DFT results

[PBEsol] Zn2Ni3As in R-3m (remark: doubtful: the average over energy may be far from the value at the Fermi level itself, and can even change the other way): DOS within ~0.2 eV of EF = 0.565 states/eV per atom
[PBEsol] molybdenum dinitride in P6₃/mmc: lowest optical phonon frequency at Γ (imaginary shown as negative) = 161.8 cm^-1, mean phonon thermal conductivity κph at a temperature of 300 K = 123.9 W m-1 K-1, lattice thermal conductivity perpendicular to the c axis at 300 K = 117.7 W m-1 K-1, c-axis phonon thermal conductivity κph at T = 300 K = 136.3 W m-1 K-1, average κL at 300 K (isotopically pure) = 176.2 W m-1 K-1
[LDA+U] infinite-layer LaNiO₂: DOS within ~0.2 eV of EF = 0.116 states/eV per atom, spin polarisation near the Fermi level = 39.61 %, largest single-site spin moment (m_max) = 0.869 μ_B
[HSE06] strontium hexafluorogermanate in R-3: formation energy per atom = -3.2 eV/atom